Relaxed structures from a DFT study of P on C's site at the C core of the basal 90° Shockley partial in SiC (P63mc)

They can include metastable forms and reference structures, such as a clean host or a free molecule. Learned potentials proposed many of the starting structures, and made any amorphous part.

The defect in the dipole's cell (C447PSi448, charge -1), relaxed in r2SCAN:
896
Lattice="19.5304 -20.1947 -1.4829 17.7455 20.1947 1.5496 0 0 12.3107" pbc="T T T"
Si 5.291 -2.259 -0.052
C 19.093 -17.97 -0.011
Si 20.897 -17.348 0.001
C 20.982 -15.452 0.012
C 15.688 -15.423 -0.007
Si 17.464 -14.802 0.003
Si 22.78 -14.836 0.025
C 17.5 -12.907 0.02
C 22.817 -12.926 0.038
Si 15.738 -12.274 0.017
Si 21.044 -12.292 0.032
C 10.43 -10.412 0.019
C 15.736 -10.394 0.03
C 21.053 -10.394 0.043
Si 13.963 -9.775 0.027
Si 19.274 -9.763 0.04
C 8.646 -7.951 0.009
C 13.941 -7.897 0.038
Si 10.416 -7.35 0.028
Si 15.696 -7.256 0.047
C 10.405 -5.502 0.044
C 31.804 -5.317 0.033
Si 6.915 -4.858 -0.014
Si 28.176 -4.578 0.038
C 6.973 -2.995 -0.042
C 33.719 -2.813 0.006
C 28.165 -2.603 0.004
Si 31.956 -2.15 -0.014
Si 26.39 -12.322 0.055
C 26.399 -10.401 0.057
Si 24.62 -9.754 0.054
C 19.252 -7.865 0.053
C 24.615 -7.835 0.065
C 29.969 -7.826 0.053
Si 21.024 -7.235 0.062
Si 26.398 -7.182 0.067
C 15.646 -5.372 0.063
C 20.971 -5.342 0.079
C 26.382 -5.26 0.08
Si 12.13 -4.81 0.06
Si 17.394 -4.727 0.073
Si 22.74 -4.696 0.09
C 12.068 -2.923 0.09
C 17.283 -2.834 0.09
C 22.627 -2.802 0.117
Si 10.294 -2.395 0.119
Si 15.485 -2.216 0.089
Si 20.802 -2.188 0.105
Si 26.227 -2.077 0.13
C 15.271 -0.33 0.109
C 20.593 -0.304 0.122
Si 13.439 0.283 0.14
Si 18.791 0.324 0.102
Si 24.055 0.369 0.188
C 25.847 -0.221 0.298
C 9.86 -0.567 0.432
C 8.275 -0.553 1.148
C 29.612 -0.195 1.307
Si 31.401 0.387 1.433
Si 18.24 -17.333 1.527
C 18.326 -15.44 1.541
Si 14.834 -14.775 1.535
Si 7.763 -7.348 1.544
C 7.772 -5.496 1.531
C 4.409 -2.883 1.492
C 30.988 -2.759 1.537
Si 7.871 -2.387 1.465
Si 2.687 -2.218 1.49
Si 34.651 -2.186 1.541
Si 29.202 -2.051 1.504
C 2.887 -0.322 1.468
C 34.853 -0.292 1.506
Si 4.714 0.286 1.457
Si 36.654 0.332 1.53
C 4.927 2.18 1.481
C 31.582 2.276 1.505
Si 6.772 2.765 1.483
Si 33.357 2.883 1.522
Si 28.168 3.023 1.526
C 6.822 4.675 1.517
C 28.181 4.871 1.542
Si 29.951 5.454 1.541
C 12.208 9.78 1.549
Si 10.429 10.437 1.543
C 15.794 12.31 1.535
C 21.093 12.279 1.543
Si 17.578 12.931 1.535
Si 22.864 12.884 1.545
Si 12.237 12.975 1.531
C 17.629 14.821 1.52
C 22.892 14.754 1.531
Si 19.419 15.448 1.522
Si 14.089 15.485 1.512
C 19.523 17.342 1.506
Si 17.785 17.993 1.498
C 23.661 -15.481 1.562
Si 20.111 -14.816 1.552
C 25.493 -12.957 1.591
C 14.858 -12.892 1.552
C 20.151 -12.915 1.566
Si 13.093 -12.268 1.551
Si 18.385 -12.284 1.562
Si 23.716 -12.306 1.581
C 13.089 -10.402 1.563
C 18.389 -10.394 1.575
C 23.727 -10.396 1.59
Si 11.313 -9.801 1.561
Si 16.615 -9.764 1.572
Si 21.945 -9.761 1.586
Si 27.291 -9.751 1.598
C 11.301 -7.94 1.567
C 16.589 -7.874 1.584
C 21.929 -7.855 1.599
C 27.294 -7.821 1.603
Si 13.053 -7.293 1.578
Si 18.354 -7.244 1.593
Si 23.707 -7.214 1.606
Si 29.076 -7.173 1.592
C 13.019 -5.42 1.593
C 18.299 -5.356 1.609
C 23.666 -5.314 1.623
C 29.087 -5.237 1.579
Si 9.534 -4.913 1.588
Si 14.753 -4.749 1.605
Si 20.058 -4.716 1.62
Si 30.917 -4.66 1.569
Si 25.445 -4.649 1.629
C 9.549 -3.085 1.635
C 14.658 -2.857 1.625
C 19.944 -2.823 1.639
Si 12.871 -2.256 1.636
Si 18.138 -2.202 1.629
C 17.949 -0.315 1.636
Si 16.143 0.312 1.632
C 10.524 2.088 1.619
C 15.962 2.206 1.614
C 21.26 2.229 1.633
C 26.433 2.391 1.636
Si 12.318 2.773 1.612
Si 17.719 2.841 1.617
Si 22.995 2.877 1.638
C 12.248 4.677 1.585
C 17.629 4.729 1.598
C 22.929 4.761 1.606
Si 8.628 5.288 1.56
Si 14.031 5.336 1.587
Si 19.39 5.367 1.599
Si 24.67 5.433 1.594
C 8.639 7.221 1.553
C 13.998 7.243 1.571
C 19.346 7.259 1.58
C 24.647 7.302 1.577
C 29.956 7.323 1.559
Si 12.208 7.867 1.562
Si 17.565 7.882 1.574
Si 22.873 7.895 1.579
Si 28.182 7.926 1.561
C 17.551 9.771 1.557
C 22.857 9.764 1.565
Si 15.777 10.41 1.551
Si 21.088 10.396 1.559
Si 26.397 10.383 1.566
C 25.354 -2.748 1.666
Si 23.493 -2.159 1.661
C 12.6 -0.371 1.7
C 23.229 -0.28 1.712
Si 21.432 0.338 1.667
Si 10.711 0.183 1.849
Si 26.626 0.546 1.881
Si 7.497 0.206 2.825
Si 28.828 0.551 2.811
C 5.615 -0.367 2.949
C 7.003 -2.973 3.019
Si 5.318 -2.256 3.02
C 32.221 -0.262 2.986
Si 2.044 0.315 3.006
Si 34.018 0.349 3.037
C 7.706 2.1 2.998
C 2.236 2.21 3.018
C 29.008 2.397 3.045
Si 4.067 2.809 3.034
C 16.871 17.359 3.037
C 19.095 -17.971 3.063
Si 20.901 -17.352 3.073
C 20.983 -15.454 3.088
C 15.688 -15.423 3.072
Si 17.463 -14.802 3.081
Si 22.781 -14.838 3.099
C 17.499 -12.907 3.098
C 22.816 -12.928 3.114
Si 15.738 -12.274 3.094
Si 21.044 -12.292 3.109
Si 26.392 -12.321 3.131
C 10.43 -10.413 3.097
C 15.737 -10.394 3.107
C 21.054 -10.395 3.121
C 26.4 -10.4 3.134
Si 13.964 -9.775 3.105
Si 19.274 -9.763 3.118
Si 24.62 -9.754 3.132
C 8.647 -7.95 3.086
C 13.942 -7.896 3.116
C 19.252 -7.865 3.131
C 24.615 -7.835 3.143
C 29.969 -7.825 3.131
Si 10.418 -7.351 3.107
Si 15.698 -7.257 3.125
Si 21.024 -7.235 3.139
Si 26.398 -7.182 3.145
C 10.412 -5.504 3.122
C 15.649 -5.374 3.14
C 31.804 -5.317 3.111
Si 6.928 -4.845 3.06
Si 12.141 -4.816 3.137
Si 17.398 -4.728 3.15
Si 28.176 -4.578 3.116
C 33.719 -2.813 3.084
C 28.165 -2.603 3.082
Si 31.955 -2.15 3.064
C 13.286 2.182 3.147
C 34.197 2.24 3.061
Si 9.571 2.7 3.119
Si 15.048 2.828 3.148
Si 30.766 2.946 3.05
C 9.541 4.635 3.106
C 14.956 4.719 3.129
C 20.286 4.738 3.143
C 25.55 4.833 3.134
C 30.813 4.819 3.076
Si 5.939 5.31 3.066
Si 11.333 5.305 3.117
Si 16.725 5.359 3.131
Si 22.039 5.383 3.141
Si 27.304 5.469 3.091
C 11.318 7.227 3.103
C 16.681 7.256 3.115
C 22.001 7.267 3.121
C 27.298 7.329 3.099
Si 9.534 7.867 3.091
Si 14.893 7.878 3.107
Si 20.225 7.885 3.117
Si 25.523 7.915 3.112
C 9.538 9.79 3.083
C 14.884 9.776 3.091
C 20.208 9.766 3.101
C 25.512 9.774 3.107
Si 13.106 10.42 3.085
Si 18.438 10.405 3.094
Si 23.738 10.386 3.102
C 13.122 12.33 3.072
C 18.452 12.298 3.077
C 23.736 12.256 3.087
Si 14.915 12.945 3.071
Si 20.229 12.917 3.079
C 14.964 14.84 3.055
C 20.276 14.802 3.063
Si 22.056 15.42 3.065
Si 16.766 15.464 3.055
C 20.972 -5.342 3.156
C 26.381 -5.259 3.158
Si 22.74 -4.696 3.167
C 12.098 -2.937 3.166
C 17.294 -2.836 3.166
C 22.627 -2.802 3.195
Si 10.332 -2.409 3.192
Si 15.502 -2.217 3.162
Si 20.803 -2.189 3.182
Si 26.226 -2.077 3.208
C 15.316 -0.33 3.169
C 20.593 -0.305 3.199
Si 13.51 0.288 3.183
Si 18.792 0.323 3.179
C 18.621 2.216 3.161
C 23.873 2.259 3.184
Si 20.369 2.853 3.166
Si 25.574 2.972 3.172
Si 24.054 0.368 3.267
C 25.845 -0.221 3.376
C 9.959 -0.581 3.46
C 8.417 -0.559 4.189
C 29.612 -0.195 4.385
Si 7.889 -2.368 4.541
C 2.899 -0.324 4.517
Si 31.401 0.387 4.511
C 17.973 19.889 4.547
Si 18.242 -17.335 4.602
C 23.663 -15.484 4.632
C 18.327 -15.442 4.618
Si 14.834 -14.775 4.613
Si 20.112 -14.817 4.627
C 14.858 -12.892 4.63
C 20.151 -12.916 4.644
Si 13.093 -12.269 4.628
Si 18.385 -12.285 4.64
C 13.089 -10.403 4.641
Si 11.314 -9.802 4.638
Si 16.615 -9.764 4.65
C 11.304 -7.943 4.644
Si 7.764 -7.343 4.62
C 7.776 -5.491 4.606
Si 30.917 -4.66 4.647
C 4.415 -2.895 4.552
C 30.988 -2.759 4.615
Si 2.699 -2.214 4.556
Si 34.654 -2.186 4.617
Si 29.202 -2.051 4.582
C 34.857 -0.292 4.58
Si 4.779 0.257 4.553
Si 36.661 0.33 4.6
C 4.965 2.162 4.561
C 31.582 2.276 4.583
Si 6.832 2.697 4.579
Si 33.357 2.883 4.6
Si 28.168 3.023 4.604
C 6.843 4.642 4.601
C 28.181 4.871 4.62
Si 8.639 5.289 4.633
Si 29.95 5.454 4.619
C 8.641 7.223 4.628
C 14.005 7.251 4.648
C 29.956 7.323 4.637
Si 12.214 7.874 4.639
Si 28.182 7.925 4.639
C 12.21 9.784 4.626
C 17.552 9.772 4.635
C 22.857 9.766 4.643
Si 10.43 10.439 4.622
Si 15.777 10.411 4.628
Si 21.089 10.398 4.637
Si 26.398 10.384 4.644
C 15.795 12.31 4.612
C 21.096 12.281 4.62
Si 17.579 12.932 4.613
Si 22.869 12.888 4.622
Si 12.237 12.975 4.609
C 17.631 14.821 4.597
C 22.903 14.759 4.605
Si 19.422 15.45 4.598
Si 14.089 15.485 4.59
C 19.528 17.342 4.577
Si 17.79 17.994 4.571
C 25.494 -12.958 4.662
Si 23.717 -12.307 4.655
C 18.389 -10.395 4.653
C 23.727 -10.396 4.666
Si 21.945 -9.761 4.664
Si 27.292 -9.751 4.675
C 16.59 -7.874 4.663
C 21.929 -7.855 4.677
C 27.294 -7.821 4.681
Si 13.054 -7.292 4.657
Si 18.354 -7.244 4.671
Si 23.707 -7.214 4.684
Si 29.076 -7.172 4.67
C 13.024 -5.418 4.674
C 18.3 -5.357 4.688
C 23.666 -5.314 4.701
C 29.087 -5.237 4.657
Si 9.539 -4.907 4.662
Si 14.76 -4.751 4.682
Si 20.059 -4.717 4.698
Si 25.445 -4.649 4.707
C 9.561 -3.084 4.699
C 14.677 -2.86 4.702
C 19.946 -2.823 4.718
C 25.353 -2.748 4.744
Si 12.901 -2.255 4.702
Si 18.141 -2.202 4.709
Si 23.492 -2.159 4.74
C 12.726 -0.365 4.723
C 17.952 -0.316 4.717
Si 16.149 0.313 4.711
Si 21.429 0.337 4.746
C 10.585 2.12 4.661
C 15.963 2.207 4.694
C 21.258 2.229 4.712
C 26.432 2.391 4.714
Si 12.353 2.799 4.675
Si 17.72 2.841 4.696
Si 22.994 2.877 4.716
C 12.268 4.697 4.66
C 17.63 4.73 4.676
C 22.928 4.761 4.684
Si 14.044 5.347 4.663
Si 19.391 5.368 4.677
Si 24.669 5.433 4.672
C 19.347 7.259 4.658
C 24.647 7.302 4.655
Si 17.566 7.884 4.652
Si 22.873 7.896 4.657
C 23.227 -0.28 4.791
Si 10.926 0.22 4.783
Si 26.625 0.545 4.959
Si 28.828 0.55 5.889
Si 8.266 0.165 6.035
C 19.096 -17.973 6.139
Si 20.902 -17.356 6.144
C 15.688 -15.423 6.149
Si 6.926 -4.831 6.13
C 6.996 -2.962 6.09
Si 5.295 -2.238 6.094
Si 31.957 -2.15 6.141
C 5.476 -0.427 6.061
C 32.223 -0.263 6.063
Si 2.048 0.307 6.064
Si 34.022 0.349 6.113
C 7.844 2.079 6.096
C 2.239 2.204 6.087
C 34.199 2.24 6.138
C 29.008 2.397 6.122
Si 4.07 2.803 6.09
Si 30.766 2.946 6.128
Si 5.942 5.308 6.128
Si 14.915 12.946 6.148
C 14.964 14.84 6.132
C 20.277 14.8 6.138
Si 22.059 15.422 6.135
Si 16.767 15.464 6.132
C 16.874 17.359 6.111
C 20.984 -15.457 6.163
Si 17.464 -14.803 6.158
Si 22.782 -14.84 6.17
C 17.5 -12.908 6.175
C 22.817 -12.929 6.189
Si 15.738 -12.275 6.172
Si 21.045 -12.293 6.185
Si 26.392 -12.324 6.205
C 10.43 -10.411 6.176
C 15.737 -10.395 6.185
C 21.054 -10.395 6.199
C 26.4 -10.402 6.211
Si 13.964 -9.775 6.183
Si 19.275 -9.763 6.196
Si 24.621 -9.755 6.209
C 8.647 -7.948 6.163
C 13.942 -7.897 6.194
C 19.252 -7.865 6.209
C 24.615 -7.836 6.22
C 29.97 -7.825 6.209
Si 10.42 -7.352 6.181
Si 15.698 -7.257 6.204
Si 21.024 -7.235 6.217
Si 26.398 -7.182 6.223
C 10.415 -5.508 6.192
C 15.65 -5.374 6.22
C 20.971 -5.342 6.235
C 26.381 -5.259 6.236
C 31.804 -5.317 6.188
Si 12.134 -4.801 6.209
Si 17.399 -4.728 6.229
Si 22.74 -4.696 6.246
Si 28.176 -4.578 6.194
C 12.087 -2.912 6.233
C 17.294 -2.836 6.247
C 33.72 -2.813 6.16
C 28.165 -2.603 6.16
Si 10.322 -2.329 6.224
Si 15.504 -2.216 6.244
C 13.283 2.187 6.231
C 18.619 2.216 6.242
Si 9.631 2.756 6.176
Si 15.048 2.83 6.23
Si 20.368 2.852 6.245
C 9.569 4.667 6.175
C 14.957 4.722 6.209
C 20.286 4.738 6.221
C 25.55 4.833 6.212
C 30.813 4.819 6.154
Si 11.35 5.324 6.192
Si 16.726 5.36 6.21
Si 22.038 5.383 6.219
Si 27.304 5.469 6.169
C 11.325 7.238 6.179
C 16.682 7.257 6.193
C 22.001 7.268 6.198
C 27.298 7.329 6.177
Si 9.536 7.865 6.169
Si 14.895 7.882 6.186
Si 20.225 7.885 6.195
Si 25.523 7.916 6.19
C 9.539 9.789 6.161
C 14.885 9.778 6.17
C 20.208 9.767 6.178
C 25.512 9.775 6.184
Si 13.106 10.42 6.164
Si 18.439 10.405 6.172
Si 23.738 10.389 6.179
C 13.122 12.33 6.15
C 18.452 12.297 6.155
C 23.738 12.259 6.165
Si 20.229 12.918 6.155
C 22.627 -2.802 6.274
Si 20.801 -2.189 6.262
Si 26.226 -2.077 6.286
C 10.138 -0.439 6.265
C 15.319 -0.329 6.257
C 20.59 -0.305 6.28
Si 13.518 0.293 6.266
Si 18.787 0.323 6.262
Si 24.053 0.368 6.344
C 23.872 2.259 6.262
Si 25.574 2.972 6.25
C 25.845 -0.221 6.454
C 29.614 -0.195 7.463
Si 4.684 0.252 7.55
C 4.4 -2.901 7.643
Si 2.684 -2.218 7.635
C 2.845 -0.327 7.615
Si 31.403 0.387 7.588
C 4.946 2.16 7.618
Si 6.815 2.714 7.613
C 19.531 17.341 7.648
Si 17.793 17.993 7.644
C 17.975 19.887 7.617
Si 18.243 -17.336 7.679
C 23.66 -15.482 7.706
C 18.328 -15.443 7.695
Si 14.834 -14.775 7.69
Si 20.113 -14.818 7.703
C 25.492 -12.956 7.737
C 14.858 -12.892 7.708
C 20.152 -12.917 7.72
Si 13.093 -12.268 7.706
Si 18.385 -12.285 7.717
Si 23.716 -12.306 7.731
C 13.088 -10.401 7.718
C 18.39 -10.395 7.731
C 23.727 -10.396 7.744
Si 11.313 -9.799 7.717
Si 16.615 -9.764 7.728
Si 21.945 -9.761 7.741
C 11.3 -7.937 7.724
C 16.589 -7.874 7.741
Si 7.761 -7.343 7.695
Si 13.053 -7.291 7.732
Si 18.354 -7.244 7.75
Si 29.076 -7.173 7.747
C 7.767 -5.492 7.682
C 13.02 -5.417 7.746
C 29.087 -5.238 7.735
Si 9.525 -4.904 7.708
Si 30.917 -4.66 7.724
C 9.525 -3.071 7.717
C 30.989 -2.76 7.692
Si 7.81 -2.38 7.666
Si 34.655 -2.186 7.693
Si 29.203 -2.051 7.659
C 7.911 -0.568 7.674
C 34.859 -0.293 7.657
Si 10.871 0.284 7.734
Si 36.664 0.328 7.675
C 10.571 2.161 7.739
C 31.582 2.276 7.66
Si 33.358 2.882 7.677
Si 28.168 3.023 7.682
C 6.837 4.65 7.657
C 12.267 4.702 7.74
C 28.181 4.871 7.697
Si 8.638 5.28 7.706
Si 14.043 5.349 7.744
Si 24.669 5.433 7.75
Si 29.95 5.454 7.697
C 8.642 7.217 7.707
C 14.005 7.252 7.727
C 19.346 7.259 7.736
C 24.647 7.302 7.732
C 29.956 7.323 7.714
Si 12.213 7.871 7.72
Si 17.566 7.883 7.73
Si 22.873 7.896 7.734
Si 28.182 7.926 7.717
C 12.209 9.783 7.706
C 17.551 9.772 7.713
C 22.857 9.766 7.72
Si 10.43 10.438 7.7
Si 15.777 10.411 7.707
Si 21.089 10.399 7.714
Si 26.397 10.385 7.721
C 15.795 12.31 7.69
C 21.096 12.282 7.698
Si 17.579 12.932 7.69
Si 22.868 12.893 7.699
Si 12.238 12.975 7.687
C 17.631 14.821 7.673
C 22.9 14.764 7.682
Si 19.423 15.449 7.672
Si 14.09 15.485 7.667
Si 27.291 -9.753 7.752
C 21.929 -7.855 7.754
C 27.294 -7.822 7.758
Si 23.707 -7.215 7.762
C 18.299 -5.356 7.767
C 23.666 -5.314 7.779
Si 14.755 -4.747 7.759
Si 20.058 -4.716 7.777
Si 25.445 -4.649 7.785
C 14.663 -2.854 7.779
C 19.943 -2.822 7.798
C 25.353 -2.748 7.821
Si 12.881 -2.247 7.774
Si 18.136 -2.201 7.791
Si 23.492 -2.159 7.818
C 12.676 -0.358 7.814
C 17.941 -0.315 7.804
Si 16.132 0.313 7.804
Si 21.429 0.338 7.825
C 15.956 2.207 7.779
C 21.258 2.229 7.79
C 26.433 2.391 7.791
Si 12.347 2.81 7.763
Si 17.716 2.84 7.777
Si 22.994 2.877 7.794
C 17.628 4.729 7.755
C 22.928 4.761 7.762
Si 19.39 5.367 7.755
C 23.227 -0.28 7.869
Si 26.626 0.546 8.036
Si 28.829 0.55 8.966
C 32.224 -0.263 9.141
Si 7.143 0.213 9.079
C 19.095 -17.972 9.219
Si 20.899 -17.352 9.226
C 20.984 -15.455 9.242
C 15.689 -15.423 9.226
Si 17.465 -14.803 9.236
Si 22.781 -14.837 9.249
Si 15.738 -12.274 9.25
C 8.645 -7.947 9.24
Si 6.909 -4.864 9.217
C 6.955 -3.013 9.195
C 33.721 -2.813 9.238
C 28.165 -2.603 9.237
Si 5.267 -2.266 9.179
Si 31.957 -2.15 9.218
C 5.374 -0.369 9.156
Si 2.025 0.311 9.155
Si 34.023 0.348 9.191
C 7.638 2.093 9.188
C 2.232 2.205 9.167
C 34.2 2.239 9.215
C 29.008 2.397 9.2
Si 4.059 2.807 9.16
Si 30.767 2.946 9.205
C 30.813 4.819 9.232
Si 5.937 5.313 9.197
Si 27.304 5.47 9.246
Si 9.533 7.862 9.246
C 9.538 9.787 9.239
C 14.884 9.776 9.249
Si 13.106 10.419 9.243
Si 18.438 10.404 9.25
C 13.122 12.33 9.229
C 18.45 12.296 9.232
C 23.735 12.258 9.242
Si 14.915 12.945 9.226
Si 20.227 12.916 9.233
C 14.965 14.84 9.21
C 20.272 14.798 9.216
Si 22.053 15.416 9.217
Si 16.767 15.464 9.208
C 16.876 17.36 9.188
C 17.5 -12.908 9.253
C 22.817 -12.928 9.267
Si 21.045 -12.293 9.263
Si 26.39 -12.324 9.283
C 10.429 -10.411 9.253
C 15.736 -10.394 9.263
C 21.053 -10.395 9.276
C 26.4 -10.403 9.288
Si 13.963 -9.774 9.26
Si 19.274 -9.763 9.273
Si 24.62 -9.755 9.286
C 13.94 -7.894 9.271
C 19.252 -7.865 9.287
C 24.615 -7.836 9.298
C 29.969 -7.826 9.287
Si 10.413 -7.34 9.259
Si 15.696 -7.255 9.281
Si 21.024 -7.234 9.295
Si 26.398 -7.182 9.3
C 10.399 -5.483 9.269
C 15.645 -5.371 9.298
C 20.971 -5.342 9.312
C 26.382 -5.26 9.313
C 31.804 -5.317 9.266
Si 12.14 -4.819 9.287
Si 17.394 -4.726 9.307
Si 22.74 -4.696 9.323
Si 28.176 -4.578 9.272
C 12.086 -2.93 9.31
C 17.282 -2.833 9.326
Si 10.299 -2.531 9.29
Si 15.485 -2.213 9.325
Si 20.801 -2.188 9.34
C 15.271 -0.327 9.348
Si 18.786 0.324 9.341
C 13.261 2.185 9.321
C 18.619 2.216 9.32
C 23.873 2.26 9.339
Si 9.544 2.666 9.269
Si 15.035 2.824 9.313
Si 20.368 2.852 9.323
Si 25.574 2.972 9.327
C 9.532 4.614 9.261
C 14.951 4.717 9.289
C 20.285 4.738 9.299
C 25.55 4.833 9.29
Si 11.327 5.297 9.272
Si 16.722 5.357 9.29
Si 22.038 5.383 9.296
C 11.315 7.222 9.258
C 16.679 7.255 9.271
C 22.001 7.267 9.276
C 27.298 7.33 9.254
Si 14.893 7.879 9.265
Si 20.225 7.885 9.272
Si 25.523 7.916 9.267
C 20.208 9.766 9.255
C 25.512 9.775 9.261
Si 23.737 10.388 9.256
C 22.626 -2.802 9.351
Si 26.227 -2.077 9.363
P 9.603 -0.462 9.418
C 20.589 -0.304 9.358
Si 13.441 0.293 9.37
Si 24.055 0.369 9.422
C 25.846 -0.221 9.531
C 7.967 -0.55 10.508
C 29.614 -0.195 10.54
C 4.393 -2.89 10.731
Si 7.808 -2.399 10.715
Si 2.672 -2.22 10.724
Si 29.203 -2.051 10.737
C 2.834 -0.325 10.715
C 34.855 -0.292 10.739
Si 4.632 0.287 10.703
Si 31.403 0.387 10.665
C 4.908 2.18 10.717
C 31.583 2.276 10.737
Si 6.755 2.772 10.717
C 6.815 4.679 10.749
Si 14.09 15.485 10.745
C 19.525 17.341 10.733
Si 17.787 17.993 10.726
C 17.962 19.887 10.706
Si 18.242 -17.334 10.759
C 23.654 -15.473 10.793
C 18.328 -15.441 10.774
Si 14.834 -14.775 10.767
Si 20.113 -14.817 10.783
C 14.857 -12.891 10.785
C 20.153 -12.915 10.799
C 25.489 -12.947 10.821
Si 13.093 -12.267 10.784
Si 18.385 -12.285 10.795
Si 23.714 -12.302 10.812
C 13.087 -10.4 10.796
C 18.389 -10.395 10.808
C 23.726 -10.394 10.822
Si 11.312 -9.798 10.792
Si 16.615 -9.764 10.805
Si 21.944 -9.76 10.819
Si 27.29 -9.753 10.831
C 11.298 -7.935 10.798
C 16.589 -7.873 10.818
C 21.929 -7.854 10.832
C 27.294 -7.823 10.836
Si 7.76 -7.351 10.777
Si 13.051 -7.292 10.812
Si 18.353 -7.244 10.826
Si 23.707 -7.215 10.839
Si 29.076 -7.173 10.825
C 7.764 -5.501 10.767
C 13.015 -5.418 10.829
C 18.298 -5.355 10.843
C 29.087 -5.238 10.812
Si 9.52 -4.91 10.823
Si 14.75 -4.746 10.838
Si 30.917 -4.66 10.802
C 30.989 -2.759 10.77
Si 34.653 -2.186 10.773
Si 36.658 0.33 10.761
Si 33.358 2.882 10.755
Si 28.168 3.023 10.759
C 12.247 4.681 10.819
C 17.627 4.728 10.833
C 22.929 4.761 10.839
C 28.181 4.871 10.775
Si 8.626 5.278 10.788
Si 14.03 5.337 10.821
Si 19.389 5.367 10.833
Si 24.67 5.433 10.827
Si 29.95 5.454 10.775
C 8.64 7.215 10.784
C 13.998 7.244 10.804
C 19.346 7.258 10.813
C 24.647 7.302 10.81
C 29.956 7.324 10.792
Si 12.207 7.864 10.796
Si 17.565 7.882 10.808
Si 22.873 7.896 10.811
Si 28.182 7.926 10.794
C 12.207 9.779 10.782
C 17.551 9.771 10.791
C 22.856 9.765 10.797
Si 10.429 10.437 10.777
Si 15.777 10.41 10.785
Si 21.087 10.395 10.792
Si 26.397 10.386 10.798
C 15.794 12.31 10.768
C 21.091 12.277 10.776
Si 17.578 12.931 10.768
Si 22.862 12.882 10.778
Si 12.237 12.975 10.765
C 22.887 14.748 10.764
C 17.63 14.821 10.752
Si 19.42 15.448 10.751
C 23.667 -5.314 10.857
Si 20.057 -4.716 10.854
Si 25.446 -4.649 10.862
C 9.518 -3.071 10.862
C 14.645 -2.852 10.859
C 19.941 -2.822 10.874
C 25.354 -2.748 10.899
Si 12.853 -2.252 10.869
Si 18.133 -2.2 10.866
Si 23.493 -2.159 10.895
C 12.573 -0.369 10.932
C 17.936 -0.315 10.878
C 23.229 -0.28 10.946
Si 16.122 0.312 10.878
Si 21.432 0.338 10.901
C 10.519 2.116 10.871
C 15.954 2.206 10.855
C 21.26 2.229 10.866
C 26.433 2.391 10.869
Si 12.314 2.782 10.851
Si 17.715 2.84 10.854
Si 22.995 2.877 10.871
Si 10.703 0.228 11.147
Si 26.626 0.546 11.113
Si 28.829 0.551 12.043
Si 7.36 0.212 12.09
C 5.518 -0.361 12.209
C 32.222 -0.262 12.219
C 7.659 2.109 12.245
Si 2.021 0.317 12.252
Si 34.019 0.349 12.27
C 2.223 2.21 12.254
C 34.199 2.24 12.294
C 29.008 2.397 12.277
Si 4.043 2.822 12.258
Si 30.767 2.946 12.283
C 9.527 4.629 12.346
C 30.813 4.819 12.309
Si 5.929 5.329 12.289
Si 27.304 5.47 12.324
C 11.314 7.221 12.337
C 16.678 7.254 12.348
C 27.298 7.329 12.332
Si 9.532 7.862 12.324
Si 14.89 7.876 12.341
Si 20.225 7.884 12.35
Si 25.523 7.916 12.345
C 9.537 9.787 12.316
C 14.883 9.774 12.325
C 20.207 9.765 12.334
C 25.512 9.775 12.339
Si 13.105 10.417 12.319
Si 18.438 10.404 12.327
Si 23.737 10.386 12.335
C 13.122 12.329 12.306
C 18.45 12.296 12.31
C 23.734 12.254 12.321
Si 14.914 12.945 12.304
Si 20.226 12.915 12.311
C 14.964 14.84 12.288
C 20.27 14.799 12.296
Si 22.05 15.415 12.298
Si 16.766 15.464 12.288
C 16.873 17.36 12.269
C 13.26 2.176 12.393
C 18.622 2.216 12.394
C 23.873 2.26 12.417
Si 9.533 2.694 12.367
Si 15.034 2.822 12.387
Si 20.37 2.853 12.399
Si 25.574 2.972 12.405
C 14.947 4.714 12.364
C 20.286 4.738 12.376
C 25.551 4.833 12.367
Si 11.323 5.297 12.352
Si 16.72 5.356 12.366
Si 22.039 5.383 12.374
C 22.001 7.267 12.353
C 17.962 19.888 13.791
